First-principles data

* amorphous In-Ga-Zn oxide (In:Ga:Zn = 2:1:1), In atom (with a share of the trapped electrons; neighbours O at 2.20, 2.20, 2.25, 2.29 and 2.37 Å; nearest metal In at 2.78 Å; 3.38 Å from the defect) at interstitial H (charge -1; as a hydroxyl; nearest metals In at 2.4 Å, Ga at 2.5 Å, In at 2.8 Å, In at 2.8 Å and In at 3.2 Å): r²SCAN ΔSCF (remark: not checked against measurements; a learned potential made the glass; it may ionize in a larger cell; metals trap two of the electrons, and in HSE06 such forms are almost never as stable as charge +1; includes a lasting rearrangement of the glass; without the cell's charged background, about 0.2 eV higher per unit of positive charge) In 3d core-level binding energy shift relative to the In average in the defect-free film -0.72 eV
* amorphous In-Ga-Zn oxide (In:Ga:Zn = 5:1:6), In atom (with a share of the trapped electrons; neighbours O at 2.06, 2.17, 2.35 and 2.48 Å; nearest metal In at 2.73 Å; 4.89 Å from the defect) at interstitial H (charge -1; as a hydroxyl; nearest metals Zn at 2.6 Å, In at 2.7 Å, Ga at 2.8 Å, Zn at 2.8 Å and In at 2.8 Å): LAK ΔSCF on r²SCAN geometries (remark: not checked against measurements; a learned potential made the glass; it may ionize in a larger cell; metals trap two of the electrons, and in HSE06 such forms are almost never as stable as charge +1; without the cell's charged background, about 0.2 eV higher per unit of positive charge) In 3d core-level binding energy shift relative to the In average in the defect-free film -0.55 eV
* a-In–Ga–Zn–O with cation ratio In:Ga:Zn = 1:4:1, In atom (with a share of the trapped electrons; neighbours O at 2.20, 2.22, 2.26, 2.30 and 2.43 Å; nearest metal Ga at 2.76 Å; 2.92 Å from the defect) at interstitial H (charge -1; as a hydroxyl; nearest metals Ga at 2.4 Å, Zn at 2.4 Å, Ga at 2.5 Å, Ga at 2.5 Å and In at 2.8 Å): HSE06 ΔSCF on r²SCAN geometries (remark: not checked against measurements; a learned potential made the glass; metals trap two of the electrons, and in HSE06 such forms are almost never as stable as charge +1; without the cell's charged background, about 0.2 eV higher per unit of positive charge) In 3d core-level binding energy shift relative to the In average in the defect-free film -0.40 eV
* a-In–Ga–Zn–O with cation ratio In:Ga:Zn = 3:1:1, In atom (with a share of the trapped electrons; neighbours O at 2.15, 2.18, 2.23, 2.53 and 2.65 Å; nearest metal Zn at 3.13 Å; 1.75 Å from the defect) at an O vacancy (charge 0; the missing O was bonded to 2 In and 2 Zn; nearest metals In at 1.6 Å, In at 1.8 Å, Zn at 2.3 Å, Zn at 2.5 Å and Zn at 3.2 Å): r²SCAN ΔSCF (remark: not checked against measurements; a learned potential made the glass; includes a lasting rearrangement of the glass) In 3d core-level binding energy shift relative to the In average in the defect-free film -0.07 eV
* amorphous In-Zn oxide (In:Zn = 1:2), In atom (neighbours O at 2.14, 2.16, 2.20, 2.23 and 2.25 Å; H at 1.90 Å; nearest metal Zn at 3.00 Å; 1.9 Å from the defect) at an O vacancy holding one H (charge +1; as H on metal; the missing O was bonded to 2 In and 2 Zn; nearest metals Zn at 1.9 Å, In at 2.0 Å, Zn at 2.3 Å, In at 2.4 Å and Zn at 3.3 Å): LAK ΔSCF on r²SCAN geometries (remark: not checked against measurements; a learned potential made the glass; without the cell's charged background, about 0.2 eV higher per unit of positive charge) In 3d core-level binding energy shift relative to the In average in the defect-free film -0.38 eV
* amorphous In-Ga oxide (In:Ga = 3:1), In atom (neighbours O at 2.10, 2.10, 2.22, 2.34 and 2.43 Å; H at 1.82 Å; nearest metal In at 3.23 Å; 1.82 Å from the defect) at interstitial H (charge -1; as H on metal; nearest metals In at 1.8 Å, In at 1.9 Å, Ga at 2.8 Å, In at 3.1 Å and In at 3.4 Å): r²SCAN ΔSCF (remark: not checked against measurements; a learned potential made the glass; usually not the lowest form at this charge; without the cell's charged background, about 0.2 eV higher per unit of positive charge) In 3d core-level binding energy shift relative to the In average in the defect-free film -0.10 eV
* a-InGaZnO₄ (cooling rate 270 K/ps), In atom (with a share of the trapped electrons; neighbours O at 2.15, 2.22 and 2.33 Å; nearest metal Zn at 3.01 Å; 2.03 Å from the defect) at an O vacancy with one H 4.0 Å away (charge -1; as H on metal; the missing O was bonded to 2 In and 1 Ga; the metals nearest to the vacant site are Zn at 1.7 Å, In at 2.0 Å, In at 2.5 Å, Zn at 3.0 Å and Ga at 3.5 Å): HSE06 ΔSCF on r²SCAN geometries (remark: not checked against measurements; a learned potential made the glass; it may ionize in a larger cell; metals trap two of the electrons, and in HSE06 such forms are almost never as stable as charge +1; without the cell's charged background, about 0.2 eV higher per unit of positive charge) In 3d core-level binding energy shift relative to the In average in the defect-free film -1.20 eV
* amorphous oxide of In and Ga in the atomic ratio 1:1, In atom (with a share of the trapped electrons; neighbours O at 2.09, 2.17, 2.18 and 2.25 Å; nearest metal In at 3.02 Å; 2.69 Å from the defect) at interstitial H (charge -1; as a hydroxyl; nearest metals Ga at 2.3 Å, In at 2.6 Å, In at 2.7 Å, Ga at 2.7 Å and Ga at 2.7 Å): r²SCAN ΔSCF (remark: not checked against measurements; a learned potential made the glass; metals trap two of the electrons, and in HSE06 such forms are almost never as stable as charge +1; includes a lasting rearrangement of the glass; without the cell's charged background, about 0.2 eV higher per unit of positive charge) In 3d core-level binding energy shift relative to the In average in the defect-free film -0.66 eV
* zinc-blende ZnSe [F-43m], In on Zn's site next to a vacancy of Zn, charge -1, atom: In with 4 Se at 2.53 to 2.62 Å, part of the defect: HSE06 ΔSCF on r²SCAN geometries (remark: such values missed their lab check, which had only other elements) In 3d BE shift referenced to the indium-on-zinc defect with charge +1 -0.80 eV
* amorphous In-Ga-Zn oxide (In:Ga:Zn = 3:2:1), In atom (with a share of the trapped electrons; neighbours O at 2.10, 2.28 and 2.33 Å; H at 1.86 Å; nearest metal Ga at 2.60 Å; 1.84 Å from the defect) at an O vacancy with one H 2.3 Å away (charge -1; as H on metal; the missing O was bonded to 2 In and 2 Ga; the metals nearest to the vacant site are In at 1.8 Å, Ga at 2.2 Å, In at 2.4 Å, Ga at 2.4 Å and In at 2.8 Å): HSE06 ΔSCF on r²SCAN geometries (remark: not checked against measurements; a learned potential made the glass; metals trap two of the electrons, and in HSE06 such forms are almost never as stable as charge +1; without the cell's charged background, about 0.2 eV higher per unit of positive charge) In 3d core-level binding energy shift relative to the In average in the defect-free film -0.38 eV
* amorphous InGaZnO₄ with an amorphous SiO₂ overlayer (model #2), In atom (bonded to 5 O at 2.05 to 2.23 Å and 1 F at 2.20 Å; bonded to the added F; 2.6 Å into the amorphous InGaZnO4 from the interface) at an O vacancy with added F (charge +1; 3.5 Å into the amorphous InGaZnO4 from the interface) in a stack: HSE06 ΔSCF (remark: atoms' shifts narrowly missed their lab check; one small model of the interface) indium 3d binding energy minus its average over the interior of the amorphous InGaZnO₄ lacking the defect 0.78 eV
* a-In–Ga–Zn–O with cation ratio In:Ga:Zn = 5:1:3, nearest metal to an H on metal at an O vacancy holding two H (charge +2): LAK ΔSCF on r²SCAN geometries (remark: not checked against measurements; a learned potential made the glass; without the cell's charged background, about 0.2 eV higher per unit of positive charge; some sites include a lasting rearrangement of the glass) In 3d BE shift vs. the defect-free film's In mean (average of 5 In sites) 0.28 eV, lowest In 3d binding energy shift among 5 In sites with respect to the In average in the defect-free film 0.02 eV, highest indium 3d binding-energy shift among the 5 sites occupied by indium, with that element's mean in the defect-free film taken as zero 0.74 eV
* In₂O₃ (amorphous), nearest metal to an H on metal at an O vacancy holding two H (charge +2): LAK ΔSCF on r²SCAN geometries (remark: not checked against measurements; a learned potential made the glass; without the cell's charged background, about 0.2 eV higher per unit of positive charge) In 3d BE shift vs. the defect-free film's In mean (average of 7 In sites) 0.36 eV, lowest In 3d binding energy shift among 7 In sites with respect to the In average in the defect-free film 0.05 eV, highest indium 3d binding-energy shift among the 7 sites occupied by indium, with that element's mean in the defect-free film taken as zero 0.67 eV
* a-In–Ga–Zn–O with cation ratio In:Ga:Zn = 10:1:1, In atom (neighbours O at 2.13, 2.15, 2.16 and 2.17 Å; H at 1.86 Å; nearest metal In at 3.30 Å; 1.86 Å from the defect) at an O vacancy holding one H (charge -1; as H on metal; the missing O was bonded to 4 In; nearest metals In at 2.0 Å, In at 2.4 Å, Zn at 2.6 Å, In at 2.8 Å and In at 2.8 Å): r²SCAN ΔSCF (remark: not checked against measurements; a learned potential made the glass; it may ionize in a larger cell; metals trap two of the electrons, and in HSE06 such forms are almost never as stable as charge +1; includes a lasting rearrangement of the glass; without the cell's charged background, about 0.2 eV higher per unit of positive charge) In 3d core-level binding energy shift relative to the In average in the defect-free film 0.41 eV
* amorphous In-Zn oxide (In:Zn = 5:1), In atom (with a share of the trapped electrons; neighbours O at 2.19, 2.25, 2.26 and 2.29 Å; nearest metal In at 2.95 Å; 4.56 Å from the defect) at an O vacancy holding one H (charge -1; as H on metal; the missing O was bonded to 3 In; nearest metals In at 1.8 Å, In at 2.1 Å, In at 2.4 Å, In at 3.4 Å and In at 3.6 Å): HSE06 ΔSCF on r²SCAN geometries (remark: not checked against measurements; a learned potential made the glass; it may ionize in a larger cell; metals trap two of the electrons, and in HSE06 such forms are almost never as stable as charge +1; without the cell's charged background, about 0.2 eV higher per unit of positive charge) In 3d core-level binding energy shift relative to the In average in the defect-free film -0.55 eV
* amorphous oxide of In and Zn in the atomic ratio 1:3, In atom (with a share of the trapped electrons; neighbours O at 2.03, 2.15 and 2.17 Å; nearest metal Zn at 2.50 Å; 1.77 Å from the defect) at an O vacancy with one H 3.4 Å away (charge -1; as H on metal; the missing O was bonded to 4 Zn; the metals nearest to the vacant site are In at 1.8 Å, Zn at 1.9 Å, Zn at 1.9 Å, Zn at 2.7 Å and Zn at 3.1 Å): r²SCAN ΔSCF (remark: not checked against measurements; a learned potential made the glass; it may ionize in a larger cell; metals trap two of the electrons, and in HSE06 such forms are almost never as stable as charge +1; without the cell's charged background, about 0.2 eV higher per unit of positive charge) In 3d core-level binding energy shift relative to the In average in the defect-free film -0.33 eV
* a-In–Ga–Zn–O with cation ratio In:Ga:Zn = 3:1:2, In atom (with a share of the trapped electrons; neighbours O at 2.10, 2.14, 2.21 and 2.22 Å; nearest metal Zn at 3.10 Å; 1.92 Å from the defect) at an O vacancy (charge 0; the missing O was bonded to 3 In; nearest metals In at 1.9 Å, In at 1.9 Å, In at 2.3 Å, Zn at 3.5 Å and Zn at 3.5 Å): LAK ΔSCF on r²SCAN geometries (remark: not checked against measurements; a learned potential made the glass) In 3d core-level binding energy shift relative to the In average in the defect-free film -0.35 eV
* a-In–Ga–Zn–O with cation ratio In:Ga:Zn = 4:2:3, In atom (with a share of the trapped electrons; neighbours O at 2.08, 2.10, 2.11 and 2.20 Å; nearest metal In at 2.86 Å; 2.07 Å from the defect) at an O vacancy (charge 0; the missing O was bonded to 2 In and 1 Zn; nearest metals In at 1.8 Å, Zn at 2.0 Å, In at 2.1 Å, In at 3.5 Å and Ga at 3.5 Å): r²SCAN ΔSCF (remark: not checked against measurements; a learned potential made the glass) In 3d core-level binding energy shift relative to the In average in the defect-free film -0.28 eV
* amorphous In-Ga-Zn oxide (In:Ga:Zn = 2:1:2), In atom (with a share of the trapped electrons; neighbours O at 2.14, 2.15, 2.20 and 2.34 Å; nearest metal Ga at 2.69 Å; 1.87 Å from the defect) at an O vacancy with one H 3.2 Å away (charge -1; as H on metal; the missing O was bonded to 1 In, 1 Ga and 2 Zn; the metals nearest to the vacant site are Ga at 1.5 Å, In at 1.9 Å, Zn at 2.2 Å, In at 3.0 Å and In at 3.6 Å): LAK ΔSCF on r²SCAN geometries (remark: not checked against measurements; a learned potential made the glass; metals trap two of the electrons, and in HSE06 such forms are almost never as stable as charge +1; without the cell's charged background, about 0.2 eV higher per unit of positive charge) In 3d core-level binding energy shift relative to the In average in the defect-free film -0.23 eV
* amorphous In-Zn oxide (In:Zn = 2:1), In atom (neighbours O at 2.04, 2.09, 2.15 and 2.38 Å; H at 1.80 Å; nearest metal In at 3.29 Å; 1.68 Å from the defect) at an O vacancy holding one H (charge +1; as H on metal; the missing O was bonded to 3 In; nearest metals In at 1.7 Å, In at 2.0 Å, In at 3.3 Å, Zn at 3.5 Å and In at 3.6 Å): LAK ΔSCF on r²SCAN geometries (remark: not checked against measurements; a learned potential made the glass; includes a lasting rearrangement of the glass; without the cell's charged background, about 0.2 eV higher per unit of positive charge) In 3d core-level binding energy shift relative to the In average in the defect-free film -0.16 eV
* a-In–Ga–Zn–O with cation ratio In:Ga:Zn = 2:1:3, In atom (with a share of the trapped electrons; neighbours O at 2.08, 2.30, 2.30, 2.37 and 2.51 Å; nearest metal In at 2.72 Å; 4.16 Å from the defect) at interstitial H (charge -1; as a hydroxyl; nearest metals Ga at 2.3 Å, Zn at 2.6 Å, Ga at 2.6 Å, In at 2.8 Å and In at 2.8 Å): r²SCAN ΔSCF (remark: not checked against measurements; a learned potential made the glass; metals trap two of the electrons, and in HSE06 such forms are almost never as stable as charge +1; includes a lasting rearrangement of the glass; without the cell's charged background, about 0.2 eV higher per unit of positive charge) In 3d core-level binding energy shift relative to the In average in the defect-free film -0.30 eV
* a-In–Ga–Zn–O with cation ratio In:Ga:Zn = 2:3:1, In atom (with a share of the trapped electrons; neighbours O at 2.17, 2.18, 2.19 and 2.20 Å; nearest metal Ga at 2.63 Å; 1.56 Å from the defect) at an O vacancy (charge 0; the missing O was bonded to 1 In, 2 Ga and 1 Zn; nearest metals In at 1.6 Å, Ga at 1.7 Å, Ga at 2.3 Å, Zn at 2.8 Å and Ga at 3.4 Å): r²SCAN ΔSCF (remark: not checked against measurements; a learned potential made the glass) In 3d core-level binding energy shift relative to the In average in the defect-free film -0.41 eV
* amorphous oxide of In and Ga in the atomic ratio 1:2, In atom (with a share of the trapped electrons; neighbours O at 2.09, 2.14 and 2.22 Å; nearest metal In at 2.83 Å; 1.82 Å from the defect) at an O vacancy holding one H (charge -1; as H on metal; the missing O was bonded to 2 In and 2 Ga; nearest metals In at 1.8 Å, Ga at 2.0 Å, In at 2.1 Å, Ga at 2.5 Å and Ga at 3.7 Å): HSE06 ΔSCF on r²SCAN geometries (remark: not checked against measurements; a learned potential made the glass; metals trap two of the electrons, and in HSE06 such forms are almost never as stable as charge +1; without the cell's charged background, about 0.2 eV higher per unit of positive charge) In 3d core-level binding energy shift relative to the In average in the defect-free film -0.67 eV
* amorphous Al₂O₃/amorphous In₃GaZn₂O₈ heterostructure, In atom (bonded to 5 O at 2.08 to 2.24 Å; 2.5 Å from the defect's centre; 7.0 Å into the amorphous In3GaZn2O8 from the other interface) at an O vacancy with added 2 H (charge +4; 6.8 Å into the amorphous In3GaZn2O8 from the interface) in a stack: r²SCAN ΔSCF on HSE06 geometries (remark: atoms' shifts narrowly missed their lab check; one small model of the interface; includes a wider rearrangement of the stack; an unsure alignment; the passivant doesn't stay bonded at the defect; the defect has rebonded away from its first site) indium 3d binding energy minus its average over the interior of the amorphous In₃GaZn₂O₈ lacking the defect 0.98 eV
* CuAu-I ordered In₀.₅Ga₀.₅As [No. 115], Pd_Ga defect, In and Ga in alternate (001) planes (the real alloy is mostly random), charge +1, atom: In with 4 As at 2.63 to 2.67 Å, 4.0 Å from the defect: PBEsol ΔSCF on r²SCAN geometries (remark: such values missed their lab check, which had only other elements; one k-point can split like atoms by about 0.3 eV) In 3d core-level shift relative to the perfect crystal 0.09 eV
* amorphous HfO₂/amorphous InGa₃Zn₂O₈ heterostructure, In atom (bonded to 5 O at 2.07 to 2.33 Å; 2.9 Å from the defect's centre; 2.2 Å into the amorphous InGa3Zn2O8 from the interface) at a Ga vacancy with added 2 H (charge -1; 2.9 Å into the amorphous InGa3Zn2O8 from the interface) in a stack: PBEsol ΔSCF on HSE06 geometries (remark: atoms' shifts narrowly missed their lab check; one small model of the interface; includes a wider rearrangement of the stack) ΔBE (In 3d, same atom, with defect minus without) -0.03 eV, In 3d ΔBE, initial-state part (with defect minus without, same atom) -0.04 eV, final-state (screening) contribution to the In 3d binding energy shift relative to the same atom in the defect-free structure 0.01 eV
* amorphous In-Zn oxide (In:Zn = 1:1), metal with a share of the trapped electrons at an O vacancy (charge 0): r²SCAN ΔSCF (remark: not checked against measurements; a learned potential made the glass; some sites may ionize in a larger cell; some sites aren't minima in HSE06; some sites include a lasting rearrangement of the glass) In 3d BE shift vs. the defect-free film's In mean (average of 26 In sites) -0.20 eV, lowest In 3d binding energy shift among 26 In sites with respect to the In average in the defect-free film -0.63 eV, highest indium 3d binding-energy shift among the 26 sites occupied by indium, with that element's mean in the defect-free film taken as zero 0.20 eV, dispersion (1 s.d.) of indium 3d core-level shifts among the 26 such sites occupied by indium 0.23 eV, average In 3d chemical shift for indium bonded to 3 O (10 sites, relative to the mean indium binding energy in the defect-free film) -0.18 eV, average In 3d chemical shift for indium bonded to 4 O (10 sites, relative to the mean indium binding energy in the defect-free film) -0.18 eV
* amorphous In-Zn oxide (In:Zn = 1:5), In atom (with a share of the trapped electrons; neighbours O at 2.12, 2.15 and 2.20 Å; nearest metal Zn at 2.73 Å; 4.56 Å from the defect) at interstitial H (charge -1; as a hydroxyl; nearest metals Zn at 2.4 Å, Zn at 2.6 Å, Zn at 2.7 Å, Zn at 2.9 Å and Zn at 3.0 Å): LAK ΔSCF on r²SCAN geometries (remark: not checked against measurements; a learned potential made the glass; it may ionize in a larger cell; metals trap two of the electrons, and in HSE06 such forms are almost never as stable as charge +1; without the cell's charged background, about 0.2 eV higher per unit of positive charge) In 3d core-level binding energy shift relative to the In average in the defect-free film -1.00 eV
* zinc-blende InP [F-43m], C on P's site next to C on P's site, charge +2, atom: In with 1 C at 2.32 Å, 2 P at 2.62 Å and 1 In at 3.05 Å, 1.9 Å from the defect: r²SCAN ΔSCF (remark: such values missed their lab check, which had only other elements; one k-point can split like atoms by about 0.3 eV) In 3d core-level shift relative to the perfect crystal 0.56 eV, initial-state contribution to the In 3d core-level shift relative to the perfect crystal 0.64 eV, core-hole screening component of the indium 3d XPS chemical shift vs. the defect-free crystal -0.08 eV
* amorphous oxide of In and Ga in the atomic ratio 2:1, In atom (neighbours O at 2.04, 2.06, 2.09, 2.17 and 2.54 Å; nearest metal Ga at 3.10 Å; 2.18 Å from the defect) at an O vacancy (charge +2; the missing O was bonded to 4 In; nearest metals In at 2.1 Å, In at 2.2 Å, In at 2.4 Å, In at 2.7 Å and In at 3.2 Å): HSE06 ΔSCF on r²SCAN geometries (remark: not checked against measurements; a learned potential made the glass; without the cell's charged background, about 0.2 eV higher per unit of positive charge) In 3d core-level binding energy shift relative to the In average in the defect-free film 0.39 eV
* zinc-blende CdTe [F-43m], In on Cd's site next to Na on Cd's site, charge 0, atom: In with 4 Te at 2.78 to 2.84 Å, part of the defect: HSE06 ΔSCF on r²SCAN geometries (remark: such values missed their lab check, which had only other elements) In 3d BE shift referenced to the indium-on-cadmium defect with charge +1 -0.29 eV
* a-In–Ga–Zn–O with cation ratio In:Ga:Zn = 1:1:2, In atom (with a share of the trapped electrons; neighbours O at 2.10, 2.19, 2.20 and 2.30 Å; nearest metal Zn at 2.87 Å; 1.86 Å from the defect) at an O vacancy (charge 0; the missing O was bonded to 1 In, 1 Ga and 2 Zn; nearest metals Zn at 1.8 Å, In at 1.9 Å, Zn at 1.9 Å, Ga at 2.5 Å and Zn at 3.4 Å): r²SCAN ΔSCF (remark: not checked against measurements; a learned potential made the glass) In 3d core-level binding energy shift relative to the In average in the defect-free film -0.05 eV